Simulation summary

With WC, we obtain for ordered Mg$_{0.75}$Hg$_{0.25}$O (P3m1, #156) an atomic volume of 13 Å³ per atom.
With DFT (PBEsol), we obtain for CaO$_2$ (Cmcm, #63) (+3% (001) biaxial strain) a strain energy E$_s$ of 9.810 meV/atom and an average of the two in-plane principal stresses (tension taken as positive) of 3.812 GPa.
With DFT (r2SCAN), we obtain for Ti$_2$AgAl$_3$ (Cmmm, #65) (+1.5% biaxial (010) strain at constant perpendicular cell length) a near-Fermi-level density of states (DOS, window half-width ≈ 0.2 eV) of 0.470 states/eV per atom, a strain energy E$_s$ of 5.954 meV/atom and an average of the two in-plane principal stresses (tension taken as positive) of 3.800 GPa.
With hybrid DFT (HSE06), we obtain for MgAl2Se4 (I-42m) an E$_f$ of -1.1 eV/atom.
Calculations on NaCaP (P4/nmm, #129) with hybrid DFT (HSE06) yield a calculated minimum vertical band gap of 2.176 eV.
Calculations on Zn4AsPN6 (Cm) with DFT (PBEsol) yield a polycrystalline longitudinal elastic wave velocity v$_l$ of 7.231 km s⁻¹, a S-wave velocity of the polycrystalline material of 3.990 km s⁻¹ and a θ$_D$ from elastic constants of 597.1 K.
Calculations on beta-TeO$_3$ (uniaxial [0001] strain of +1.6%) with DD-PBE0 yield a calculated minimum vertical band gap of 3.062 eV.
Calculations on GaAlB$_3$N$_5$ (R3m, #160) (+1.5% (0001) biaxial strain) with hybrid DFT (HSE06) yield an atomic volume of 8 Å³ per atom.